Computed values

formula, case, method, total dipole moment [D]
gaseous NHtBu, name: tert-butylaminyl radical, ωB97M-V without VV10//ωB97X-D3(BJ), 1.94